We ran GGA-PBEsol on a neutral calcium-on-silver antisite (Ca_{Ag}) (site 1 of 3) in monoclinic CaAg6Al6 (C2/m) (supercell of 26 atoms) and found that its mean density of states in a window of roughly ±0.4 eV centred on E_F is 0.271 states/eV per atom.

We ran GGA-PBEsol on a neutral W interstitial in YW4O12 (I4/mmm) (34-atom cell) and found that its mean density of states in a window of roughly ±0.4 eV centred on E_F is 0.366 states/eV per atom.

When Ba3HfZr2P6 (C2/m) is calculated with HSE, the mean density of states in a window of roughly ±0.4 eV centred on E_F is 0.104 states/eV per atom, the highest zone-center phonon frequency of the computed cell is 318.2 cm-1 and the excess enthalpy over a mechanical mixture of R-3m BaZrP2 and R-3m BaHfP2 is 0.377 meV atom⁻¹.

We ran HISS on barium incorporated on the strontium sublattice (Ba_{Sr}) (site 1 of 2) in tetragonal Sr8Sb5Te (I-4) (1 of 16 replaced) and found that its mean density of states in a window of roughly ±0.4 eV centred on E_F is 0.498 states/eV per atom.

We ran MS-PBEl on MoSi2-type Ti2Pd (I4/mmm) and found that its mean density of states in a window of roughly ±0.4 eV centred on E_F is 0.701 states/eV per atom.

When orthorhombic Pd5AuCu8 (Amm2) is calculated with GGA-PBEsol (remark: doubtful: it relaxed to a cell whose proportions differ from the given one's by over 8%), the mean density of states in a window of roughly ±0.4 eV centred on E_F is 0.443 states/eV per atom and the excess enthalpy over a mechanical mixture of I4/mmm Au3Cu4 and I4/mmm Pd3Cu4 is -15.88 meV atom⁻¹.

When carbon incorporated on the nitrogen sublattice (C_{N}) (site 6 of 6) in monoclinic HfTa3N6 (P21/m) (1 of 24 replaced) is calculated with GGA-PBEsol, the mean density of states in a window of roughly ±0.4 eV centred on E_F is 0.160 states/eV per atom.

We ran GGA-PBEsol on a neutral vacancy on the zinc sublattice (V_{Zn}) in tetragonal Pd9AgZn2 (P4/mmm) (supercell of 48 atoms) and found that its mean density of states in a window of roughly ±0.4 eV centred on E_F is 0.890 states/eV per atom.

We ran GGA-PBEsol on a neutral S vacancy (next to 3 Al and 1 Zn) in ZnAl5S8 (I-4m2) (28-atom cell) and found that its mean density of states in a window of roughly ±0.4 eV centred on E_F is 0.202 states/eV per atom.

When orthorhombic LaPdZn (Pnma) is calculated with r²SCAN, the mean density of states in a window of roughly ±0.4 eV centred on E_F is 0.631 states/eV per atom, the G_Hill is 14.47 GPa, the E_Hill is 40.86 GPa, the Poisson's ratio (Hill) is 0.412, the longitudinal wave velocity of the polycrystalline aggregate is 3.480 km/s and the S-wave velocity of the polycrystalline material is 1.346 km/s.

When Fe substituting for Cr in CrRu2Sn (R-3m) (1 in 8) is calculated with optB88-vdW (remark: doubtful: the average over energy may be far from the value at the Fermi level itself, and can even change the other way), the mean density of states in a window of roughly ±0.4 eV centred on E_F is 0.513 states/eV per atom.

We ran r²SCAN on W5MoAl2 (P-4m2) and found that its mean density of states in a window of roughly ±0.4 eV centred on E_F is 0.391 states/eV per atom, its G_Hill is 150.1 GPa, its E_Hill is 378.1 GPa, its elastic tensor component C11 is 531.1 GPa, its elastic tensor component C12 is 125.5 GPa and its elastic tensor component C13 is 133.6 GPa.

When lithium incorporated on the gallium sublattice (Li_{Ga}) in monoclinic Y2GaSnGe (P21/m) (1 of 6 replaced) is calculated with DFT-LDA, the mean density of states in a window of roughly ±0.4 eV centred on E_F is 0.569 states/eV per atom.

We ran HSE on monoclinic Mn2Pd3Ag6 (C2/m) and found that its mean density of states in a window of roughly ±0.4 eV centred on E_F is 0.270 states/eV per atom, its spin polarization near the Fermi level is -13.42 % and its largest atomic spin magnetic moment is 4.535 μ_B.

When monoclinic VFe2S4 (Pm) is calculated with SCAN+rVV10, the mean density of states in a window of roughly ±0.4 eV centred on E_F is 0.582 states/eV per atom.

We ran r²SCAN on a neutral copper-on-bismuth antisite (Cu_{Bi}) (8-fold site) in tetragonal CuTi2Bi3 (P-4m2) (supercell of 24 atoms) and found that its mean density of states in a window of roughly ±0.4 eV centred on E_F is 0.770 states/eV per atom.

When palladium incorporated on the nickel sublattice (Pd_{Ni}) (next to 6 Al and 6 Ni) in orthorhombic Ni5Al3 (Cmmm) (1 of 20 replaced) is calculated with SG4, the mean density of states in a window of roughly ±0.4 eV centred on E_F is 0.452 states/eV per atom.

We ran OFR2 on phosphorus incorporated on the carbon sublattice (P_{C}) in hexagonal Nb4ZnAlC2 (P-6m2) (1 of 8 replaced) and found that its mean density of states in a window of roughly ±0.4 eV centred on E_F is 0.488 states/eV per atom.

We ran HISS on Cl substituting for Se (site 1 of 2) in La6SnP2Se3 (P-1) (1 in 9) and found that its mean density of states in a window of roughly ±0.4 eV centred on E_F is 0.298 states/eV per atom.

We ran r²SCAN on a neutral vacancy on the cobalt sublattice (V_{Co}) (14-fold site) in tetragonal FeCo3Al2 (P4/mmm) (supercell of 24 atoms) (remark: doubtful) and found that its mean density of states in a window of roughly ±0.4 eV centred on E_F is 0.299 states/eV per atom, its spin polarization near the Fermi level is 2.53 %, its net spin magnetization integrated over the cell is 19.44 μ_B and its largest atomic spin magnetic moment is 3.064 μ_B.

When Pb substituting for Sn in HfSnTe4 (P3m1) (1 in 4) is calculated with v2-sregTM, the mean density of states in a window of roughly ±0.4 eV centred on E_F is 0.356 states/eV per atom.

We ran BEEF-vdW on iron incorporated on the cobalt sublattice (Fe_{Co}) in rhombohedral CoCuO3 (R-3) (1 of 8 replaced) and found that its mean density of states in a window of roughly ±0.4 eV centred on E_F is 0.785 states/eV per atom, its spin polarization near the Fermi level is 1.31 % and its largest atomic spin magnetic moment is 1.860 μ_B.

When palladium incorporated on the platinum sublattice (Pd_{Pt}) in tetragonal Sc3Pt2Au (P4/mmm) (1 of 8 replaced) is calculated with r²SCAN, the mean density of states in a window of roughly ±0.4 eV centred on E_F is 0.596 states/eV per atom.

We ran GGA-PBEsol on a neutral B interstitial in RuIr6Ga (P4/mmm) (32-atom cell) and found that its mean density of states in a window of roughly ±0.4 eV centred on E_F is 0.672 states/eV per atom.

When platinum incorporated on the iridium sublattice (Pt_{Ir}) in tetragonal Ti4IrAu (P4/mmm) (1 of 4 replaced) is calculated with HSE, the mean density of states in a window of roughly ±0.4 eV centred on E_F is 0.357 states/eV per atom.

We ran HSE on lanthanum incorporated on the yttrium sublattice (La_{Y}) (13-fold site) in tetragonal Y4Rh3Au (P4/mmm) (1 of 16 replaced) and found that its mean density of states in a window of roughly ±0.4 eV centred on E_F is 0.456 states/eV per atom.

When zirconium incorporated on the hafnium sublattice (Zr_{Hf}) in rhombohedral ordered Hf0.2Ti0.8C (R-3m) (1 of 4 replaced) is calculated with HSE, the mean density of states in a window of roughly ±0.4 eV centred on E_F is 0.103 states/eV per atom.

When a neutral vacancy on the silver sublattice (V_{Ag}) (next to 9 Ag and 3 Al) in trigonal Ag2Cu5Al5 (P3m1) (supercell of 48 atoms) is calculated with GGA-PBEsol, the mean density of states in a window of roughly ±0.4 eV centred on E_F is 0.332 states/eV per atom.

When a neutral vacancy on the gold sublattice (V_{Au}) in tetragonal AuAg2 (I4/mmm) (supercell of 27 atoms) is calculated with r²SCAN+SOC, the mean density of states in a window of roughly ±0.4 eV centred on E_F is 0.254 states/eV per atom.

We ran rev-vdW-DF2 on a neutral B interstitial in La2RuSi (R3m) (28-atom cell) (remark: doubtful: the average over energy may be far from the value at the Fermi level itself, and can even change the other way) and found that its mean density of states in a window of roughly ±0.4 eV centred on E_F is 0.959 states/eV per atom.

When trigonal Ba3Hf2VO9 (P-3m1) is calculated with GGA-PBEsol (remark: doubtful), the mean density of states in a window of roughly ±0.4 eV centred on E_F is 0.220 states/eV per atom.

We ran r²SCAN+D3(BJ) on a neutral vacancy on the sulfur sublattice (V_{S}) (site 5 of 10) in monoclinic TaMo4S10 (Cm) (supercell of 30 atoms) and found that its mean density of states in a window of roughly ±0.4 eV centred on E_F is 0.235 states/eV per atom.